Computed values

Compound  Case  Functional  Remark  Result
polar orthorhombic (Pca21) HfO2 with Gd on 6.25% of the cation sites and compensating vacancies on 1.56% of the O sites  (001) film at -3% biaxial strain, one quasi-random Hf30Gd2O63 cell, uniform polarization reversal with oxygen crossing the cation planes, through Pbcm  HSE06 on r2SCAN+rVV10 geometries  not checked against measurements  polarization switching barrier 138.0 meV per formula unit
oxygen-deficient ferroelectric o-phase ZrO2 (Pca2_1), uncompensated, O-site vacancy fraction 1.56%  biaxially strained (+2%) (001) film, Zr32O63 cell, single-domain reversal with O anions crossing the cation planes, through the Pbcm structure  GGA-PBEsol  not checked against measurements  polarization switching barrier 124.4 meV per formula unit; ΔE between final and initial polarization states, E_final − E_initial, with dopants kept on their original sites 0.0 meV per formula unit; spontaneous polarization Ps (half the switched charge along c) 67.8 μC/cm2
polar orthorhombic (Pca21) ZrO2 with Er on 6.25% of the cation sites and compensating vacancies on 1.56% of the O sites  (111) film at 0% biaxial strain, one quasi-random Zr30Er2O63 cell, lowest unconstrained path found for polarization reversal in 32 formula units  LDA  not checked against measurements  polarization switching barrier 23.8 meV per formula unit
polar orthorhombic (Pca21) Hf0.5Zr0.5O2 with C on 1.56% of the anion sites and compensating vacancies on 1.56% of the O sites  σ = 0, one Hf16Zr16CO62 SQS supercell, coherent polarization reversal with polar/spacer layer exchange  r2SCAN+rVV10  not checked against measurements  polarization switching barrier 47.5 meV per formula unit; ΔE between final and initial polarization states, E_final − E_initial, with dopants kept on their original sites 17.9 meV per formula unit; spontaneous polarization Ps (half the switched charge along c) 48.9 μC/cm2
polar orthorhombic (Pca21) Hf0.5Zr0.5O2 with Er on 6.25% of the cation sites and compensating vacancies on 1.56% of the O sites  (111) film, 0% biaxial strain, Hf15Zr15Er2O63 SQS cell, homogeneous polarization switching with polar and spacer layers interchanged  LDA  not checked against measurements  polarization switching barrier 43.1 meV per formula unit; ΔE between final and initial polarization states, E_final − E_initial, with dopants kept on their original sites 17.0 meV per formula unit; spontaneous polarization Ps (half the switched charge along c) 51.4 μC/cm2
wurtzite ZnO doped with 25% Be on the cation sites  (0001) film, +3% biaxial strain, Zn36Be12O48 SQS cell, homogeneous polarization switching via the h-BN-like structure  GGA-PBEsol  not checked against measurements  polarization switching barrier 157.8 meV per formula unit; ΔE between final and initial polarization states, E_final − E_initial, with dopants kept on their original sites -2.5 meV per formula unit; spontaneous polarization Ps (half the switched charge along c) 81.2 μC/cm2
wurtzite GaN with Zn on 16.7% of the cation sites and Ti on 16.7% of the cation sites  (0001) film at -2% biaxial strain, one quasi-random Ga32Zn8Ti8N48 cell, uniform polarization reversal through the layered hexagonal structure  r²SCAN  not checked against measurements  polarization switching barrier 507.6 meV per formula unit; ΔE between final and initial polarization states, E_final − E_initial, with dopants kept on their original sites 0.1 meV per formula unit; spontaneous polarization Ps (half the switched charge along c) 137.8 μC/cm2
Y,F-codoped polar orthorhombic Hf0.5Zr0.5O2 (Pca2₁) with Y on 3.12% of cation sites and F on 1.56% of anion sites  zero external stress, single Zr16Hf15YO63F SQS cell, lowest-lying free (unconstrained) switching path found, 32-f.u. cell  LDA  not checked against measurements  polarization switching barrier 54.1 meV per formula unit
polar orthorhombic (Pca21) Hf0.5Zr0.5O2 with Zn on 3.12% of the cation sites and compensating vacancies on 1.56% of the O sites  biaxially strained (-2%) (111) film, single Zr16Hf15ZnO63 SQS, coherent polarization reversal through the tetragonal structure  GGA-PBEsol  not checked against measurements; the tetragonal structure is distorted  polarization switching barrier 43.6 meV per formula unit; ΔE between final and initial polarization states, E_final − E_initial, with dopants kept on their original sites 12.3 meV per formula unit; spontaneous polarization Ps (half the switched charge along c) 52.9 μC/cm2
wurtzite AlN co-doped with Zn (25% of cation sites) and Sn (25% of cation sites)  no applied stress, one quasirandom Al24Zn12Sn12N48 supercell, single-domain homogeneous reversal by way of the h-BN-type structure  LDA  not checked against measurements  polarization switching barrier 279.0 meV per formula unit; ΔE between final and initial polarization states, E_final − E_initial, with dopants kept on their original sites -3.1 meV per formula unit; spontaneous polarization Ps (half the switched charge along c) 129.2 μC/cm2
polar orthorhombic (Pca21) ZrO2 with La on 6.25% of the cation sites and compensating vacancies on 1.56% of the O sites  (111) film, 0% biaxial strain, Zr30La2O63 SQS cell, homogeneous polarization switching with polar and spacer layers interchanged  GGA-PBEsol  not checked against measurements  polarization switching barrier 33.5 meV per formula unit; ΔE between final and initial polarization states, E_final − E_initial, with dopants kept on their original sites 25.0 meV per formula unit; spontaneous polarization Ps (half the switched charge along c) 45.8 μC/cm2
polar orthorhombic (Pca21) Hf0.75Zr0.25O2 with Mg on 3.12% of the cation sites and compensating vacancies on 1.56% of the O sites  zero external stress, single Hf23Zr8MgO63 SQS cell, lowest-lying free (unconstrained) switching path found, 32-f.u. cell  r2SCAN+rVV10  not checked against measurements  polarization switching barrier 52.2 meV per formula unit
wurtzite ZnO with Na on 8.33% of the cation sites and Ga on 8.33% of the cation sites  stress-free, one quasi-random Zn40Na4Ga4O48 cell, uniform polarization reversal through the layered hexagonal structure  LDA  not checked against measurements  polarization switching barrier 80.2 meV per formula unit; ΔE between final and initial polarization states, E_final − E_initial, with dopants kept on their original sites 4.1 meV per formula unit; spontaneous polarization Ps (half the switched charge along c) 86.1 μC/cm2
polar orthorhombic (Pca21) HfO2 with Y on 12.5% of the cation sites and compensating vacancies on 3.12% of the O sites  biaxially strained (+2%) (111) film, single Hf28Y4O62 SQS, coherent polarization reversal through the tetragonal structure  HSE06 on r2SCAN+rVV10 geometries  not checked against measurements  polarization switching barrier 33.1 meV per formula unit
polar orthorhombic (Pca21) ZrO2 with Sc on 6.25% of the cation sites and H on 3.12% of the anion sites  stress-free, one quasi-random Zr30Sc2O62H2 cell, uniform polarization reversal through the tetragonal structure  r2SCAN+rVV10  not checked against measurements  polarization switching barrier 40.4 meV per formula unit; ΔE between final and initial polarization states, E_final − E_initial, with dopants kept on their original sites 6.0 meV per formula unit; spontaneous polarization Ps (half the switched charge along c) 51.0 μC/cm2
polar orthorhombic (Pca21) Hf0.5Zr0.5O2 with Ba on 3.12% of the cation sites and compensating vacancies on 1.56% of the O sites  (111) film, +1% biaxial strain, Zr16Hf15BaO63 SQS cell, homogeneous polarization switching with polar and spacer layers interchanged  r2SCAN+rVV10  not checked against measurements; the band's highest image may be no saddle; another path to the same state is lower  polarization switching barrier 80.0 meV per formula unit